Within DD-r²SCAN, Al on In's site next to Mo on In's site in bixbyite In2O3 (Ia-3) (in its lowest form at each charge) (remark: the supercell may bias an open shell's anisotropy; not checked against measurements) is found to have a lowest principal value of the elastic dipole (positive if it expands the crystal) (charge +2, Fermi level at the valence band top) of -17.5 eV, a middle principal value of the elastic dipole (positive if it expands the crystal) (charge +2, Fermi level at the valence band top) of -12.6 eV and a highest principal value of the elastic dipole (positive if it expands the crystal) (charge +2, Fermi level at the valence band top) of -10.9 eV. Within r2SCAN, the Ta<sub>Sn</sub>–N<sub>O</sub> center in rutile SnO<sub>2</sub> (lowest-energy configuration for each charge state) (remark: not checked against measurements) is found to have a lowest principal value of the elastic dipole (positive if it expands the crystal) (charge 0) of -1.9 eV, a middle principal value of the elastic dipole (positive if it expands the crystal) (charge 0) of -0.9 eV and a highest principal value of the elastic dipole (positive if it expands the crystal) (charge 0) of 1.9 eV. B on Ga's site next to Fe on Ga's site in wurtzite GaN (P63mc) (in its lowest form at each charge) was studied in DD-r²SCAN (remark: not checked against measurements), where its lowest principal value of the elastic dipole (positive if it expands the crystal) (charge 0) equals -16.1 eV, its middle principal value of the elastic dipole (positive if it expands the crystal) (charge 0) equals -16.0 eV and its highest principal value of the elastic dipole (positive if it expands the crystal) (charge 0) equals -14.6 eV. Within HSE06, the Al<sub>Hf</sub>–Al<sub>Hf</sub> center in monoclinic HfO<sub>2</sub> (P2<sub>1</sub>/c) (lowest-energy configuration for each charge state) (remark: not checked against measurements) is found to have a lowest principal value of the elastic dipole (positive if it expands the crystal) (charge -2, Fermi level at the valence band top) of -21.0 eV, a middle principal value of the elastic dipole (positive if it expands the crystal) (charge -2, Fermi level at the valence band top) of -6.4 eV and a highest principal value of the elastic dipole (positive if it expands the crystal) (charge -2, Fermi level at the valence band top) of -4.3 eV. The Ni<sub>i</sub>–Se<sub>Si</sub> center in Si (lowest-energy configuration for each charge state) was studied in DD-r²SCAN, where its lowest principal value of the elastic dipole (positive if it expands the crystal) (charge 0) equals 2.1 eV, its middle principal value of the elastic dipole (positive if it expands the crystal) (charge 0) equals 2.8 eV and its highest principal value of the elastic dipole (positive if it expands the crystal) (charge 0) equals 8.2 eV. The point defect Re<sub>Si</sub> in 4H-SiC (lowest-energy configuration for each charge state) was studied in DD-r²SCAN (remark: not checked against measurements), where its lowest principal value of the elastic dipole (positive if it expands the crystal) (charge -1, Fermi level at the valence band top) equals 10.0 eV, its middle principal value of the elastic dipole (positive if it expands the crystal) (charge -1, Fermi level at the valence band top) equals 10.0 eV and its highest principal value of the elastic dipole (positive if it expands the crystal) (charge -1, Fermi level at the valence band top) equals 13.3 eV. The N<sub>O</sub>–F<sub>O</sub> center in tetragonal HfSiO<sub>4</sub> (I4<sub>1</sub>/amd) (lowest-energy configuration for each charge state) was studied in r2SCAN (remark: the pair may not be bound; not checked against measurements), where its lowest principal value of the elastic dipole (positive if it expands the crystal) (charge +2, Fermi level at the valence band top) equals -1.1 eV, its middle principal value of the elastic dipole (positive if it expands the crystal) (charge +2, Fermi level at the valence band top) equals 5.9 eV and its highest principal value of the elastic dipole (positive if it expands the crystal) (charge +2, Fermi level at the valence band top) equals 12.3 eV. Within r2SCAN, the Zr<sub>Si</sub>–C<sub>Si</sub> center in alpha-quartz SiO<sub>2</sub> (P3<sub>2</sub>21) (lowest-energy configuration for each charge state) (remark: not checked against measurements) is found to have a lowest principal value of the elastic dipole (positive if it expands the crystal) (charge 0) of -6.4 eV, a middle principal value of the elastic dipole (positive if it expands the crystal) (charge 0) of -1.8 eV and a highest principal value of the elastic dipole (positive if it expands the crystal) (charge 0) of 6.5 eV. The H<sub>i</sub>–S<sub>C</sub> center in cubic diamond (C) (lowest-energy configuration for each charge state) was studied in HSE06, where its lowest principal value of the elastic dipole (positive if it expands the crystal) (charge 0) equals 16.4 eV, its middle principal value of the elastic dipole (positive if it expands the crystal) (charge 0) equals 24.6 eV and its highest principal value of the elastic dipole (positive if it expands the crystal) (charge 0) equals 49.8 eV. The Cu<sub>i</sub>–La<sub>Al</sub> center in alpha-Al<sub>2</sub>O<sub>3</sub> (lowest-energy configuration for each charge state) was studied in DD-r²SCAN (remark: not checked against measurements), where its lowest principal value of the elastic dipole (positive if it expands the crystal) (charge +1, Fermi level at the valence band top) equals 47.3 eV, its middle principal value of the elastic dipole (positive if it expands the crystal) (charge +1, Fermi level at the valence band top) equals 49.0 eV and its highest principal value of the elastic dipole (positive if it expands the crystal) (charge +1, Fermi level at the valence band top) equals 49.0 eV. The point defect Hf<sub>i</sub> in tetragonal ZrSiO<sub>4</sub> (I4<sub>1</sub>/amd) (at the energy minimum of the migration path) was studied in r2SCAN (remark: not checked against measurements), where its lowest principal value of the elastic dipole (positive if it expands the crystal) (charge +4, Fermi level at the valence band top) equals 16.9 eV, its middle principal value of the elastic dipole (positive if it expands the crystal) (charge +4, Fermi level at the valence band top) equals 28.3 eV and its highest principal value of the elastic dipole (positive if it expands the crystal) (charge +4, Fermi level at the valence band top) equals 36.1 eV. Within DD-r²SCAN, the Ge<sub>Zr</sub>–Ga<sub>Zr</sub> center in m-ZrO<sub>2</sub> (lowest-energy configuration for each charge state) (remark: not checked against measurements) is found to have a lowest principal value of the elastic dipole (positive if it expands the crystal) (charge -1, Fermi level at the valence band top) of -19.8 eV, a middle principal value of the elastic dipole (positive if it expands the crystal) (charge -1, Fermi level at the valence band top) of -6.5 eV and a highest principal value of the elastic dipole (positive if it expands the crystal) (charge -1, Fermi level at the valence band top) of 1.2 eV.